Calculated properties

gas-phase reaction BBr2NH2 + NH3 → BBr(NH2)2 + HBr by r2SCAN-D4//ωB97X-D3(BJ) (remark: the same calculation in ωB97M-V missed its lab check on activation energies) -> singlet TS enthalpy relative to isolated reactants (T = 298 K) 3.5 kJ mol⁻¹
gas-phase addition Mo((CH3)3CN)2Cl2 + SiH4 → Mo((CH3)3CNH)((CH3)3CN)(SiH3)Cl2 by PW6B95-D3(BJ)//ωB97X-D3(BJ) (remark: not checked against measurements) -> singlet TS enthalpy relative to isolated reactants (T = 298 K) 116.4 kJ mol⁻¹
gas-phase reaction between SiH(CH3)3 and atomic Cl yielding Si(CH3)3 and HCl by abstraction by PBE0-D3(BJ)//ωB97X-D3(BJ) (remark: the same calculation in ωB97M-V missed its lab check on activation energies; the saddle lies below the separated products) -> Δ‡H at 298 K (doublet PES, referenced to separated reactants) -84.0 kJ mol⁻¹
the gas-phase oxidative addition RhCl3 + CH3CH2I → Rh(C2H5)Cl3I by CCSD(T)//ωB97X-D3(BJ) (remark: the same calculation in ωB97M-V missed its lab check on activation energies; a ground state's spin is unsure; backside and radical paths weren't searched; its basis overbinds saddles with such heavy atoms, so the barrier is probably too low) -> Δ‡H at 298 K (triplet PES, referenced to separated reactants) 18.8 kJ mol⁻¹
gas-phase protolysis RuCp2 + CH3CH2OH → Ru(CH3CH2O)Cp + CpH by r2SCAN-D4//ωB97X-D3(BJ) (remark: the same calculation in ωB97M-V missed its lab check on activation energies; the saddle lies below the separated products) -> singlet TS enthalpy relative to isolated reactants (T = 298 K) 164.2 kJ mol⁻¹
gas-phase reaction SiCl(CH3)(OCH3)2 + CH3OH → SiCl(OCH3)3 + CH4 by CCSD(T)//ωB97X-D3(BJ) (remark: the same calculation in ωB97M-V missed its lab check on activation energies) -> singlet TS enthalpy relative to isolated reactants (T = 298 K) 158.9 kJ mol⁻¹
gas-phase reaction CH3CH2N(CH3)CH3 → HN(CH3)2 + C2H4 by PBE0-D3(BJ) (remark: the same calculation in ωB97M-V missed its lab check on main-group barriers) -> single-step activation enthalpy at 298 K 262.5 kJ mol⁻¹, activation entropy at 298 K and 1 bar (one step) -3 J/(mol K)
formation of RuOCl4 and N2 from RuCl4 and N2O by gas-phase O-atom transfer by r2SCAN-D4//ωB97X-D3(BJ) (remark: the same calculation in ωB97M-V missed its lab check on activation energies; a ground state's spin is unsure; spin-contaminated; a far lower saddle may exist) -> singlet TS enthalpy relative to isolated reactants (T = 298 K) 101.7 kJ mol⁻¹
gas-phase ligand exchange MoHCp(CO)3 + Al(CH3)3 → Mo(CH3)Cp(CO)3 + AlH(CH3)2 by r2SCAN-D4//ωB97X-D3(BJ) (remark: not checked against measurements) -> singlet TS enthalpy relative to isolated reactants (T = 298 K) 165.4 kJ mol⁻¹
vapor-phase oxidative addition (OA) step IrCl3 + CH3CH2I → Ir(C2H5)Cl3I by PW6B95-D3(BJ)//ωB97X-D3(BJ) (remark: the same calculation in ωB97M-V missed its lab check on activation energies; part of the path wasn't followed, so the barrier may be higher; strong spin-orbit coupling is left out; backside and radical paths weren't searched) -> singlet TS enthalpy relative to isolated reactants (T = 298 K) -26.6 kJ mol⁻¹
gas-phase reaction SiH3N(CH3)2 + HBr → SiH2BrN(CH3)2 + H2 by CCSD(T)//ωB97X-D3(BJ) (remark: the same calculation in ωB97M-V missed its lab check on activation energies; its basis overbinds saddles with such heavy atoms, so the barrier is probably too low) -> singlet TS enthalpy relative to isolated reactants (T = 298 K) 109.8 kJ mol⁻¹
the gas-phase protolysis MoBr4 + HCl → MoBr3Cl + HBr by r2SCAN-D4//ωB97X-D3(BJ) (remark: the same calculation in ωB97M-V missed its lab check on activation energies; part of the path wasn't followed, so the barrier may be higher) -> Δ‡H at 298 K (triplet PES, referenced to separated reactants) 57.9 kJ mol⁻¹